First-principles data

| Formula | Space group | System | Method | Remark | Result |
|---|---|---|---|---|---|
| Cd4ZnTe5 | No. 160 | tellurium-on-cadmium antisite defect, at (0, 0, 0.2), Wyckoff 3a | r2SCAN+rVV10 with HSE06 band edges | - | ZPL energy for hole capture by the -1 charge state 1.07 eV; Franck-Condon shift d_FC for capture of a hole by a center of charge -1 0.61 eV; peak photon energy emitted if hole capture by the -1 charge state is radiative 0.45 eV; photoluminescence linewidth at 300 K for recombination of a valence-band hole with the defect in charge state -1 0.42 eV |
| delafossite CuScO2 | R-3m | Zr on Sc's site, in the growth that favours it most | r2SCAN with HSE06 band edges | further charges may be stable | defect formation energy E^f for a mid-gap Fermi level 1.47 eV |
| PdPS | Pbcn | (100) surface, ending in S over Pd | r2SCAN+rVV10 | - | γ_surf 0.24 J m⁻² |
| Pd4S | No. 114 | (101) slab, terminated by a half-occupied layer of Pd, with Pd beneath | r2SCAN | - | work function Φ 4.64 eV |
| Ba2Si5N8 | Pmn21 | N vacancy, site 2a at 0 0.8 0.84, in the growth that favours it most | r2SCAN with HSE06 band edges | - | defect formation energy E^f for a mid-gap Fermi level 1.65 eV |
| Sb2S3 | No. 12 | nitrogen incorporated on the sulfur sublattice, Wyckoff position 4i (0.15, 0, 0.17), at the chemical potential limit that most favours the defect | r2SCAN+rVV10 with HSE06 band edges | further charges may be stable | formation energy in the +1 charge state with the Fermi level at the valence band maximum 2.73 eV; formation energy in the -1 charge state with the Fermi level at the valence band maximum 3.02 eV |
| Heusler Ni2TaGa | - | (100) slab, terminated by 2 Ni, with TaGa beneath | r2SCAN | - | work function Φ 4.70 eV |
| BaBeF4 | No. 62 | (100) slab, Ba-terminated, with F beneath | r2SCAN | - | outward shift δz of outer Ba atoms with respect to mid-slab -0.29 angstrom |
| Pb2CoWO6 | C2/m | (10-1) surface, ending in 2 O over O, from the bulk band edges | HSE06 | - | ionization energy 6.32 eV |
| 4H-SiC | - | lead incorporated on the carbon sublattice, 2b site (1/3, 2/3, 0.44) | DD-RSH-CAM | - | full width at half maximum of the emission band at 300 K for electron capture at charge +1 0.43 eV |
| HgZn2S3 | Fdd2 | Zn on Hg's site, in the growth that favours it most | r2SCAN with HSE06 band edges | - | formation energy in the +2 charge state with the Fermi level at the valence band maximum 0.63 eV; formation energy in the 0 charge state with the Fermi level at the valence band maximum -0.05 eV |
| NbVO5 | No. 62 | (100) slab, O-terminated, with V beneath, from the bulk band edges | HSE06 | - | ionization energy 9.38 eV |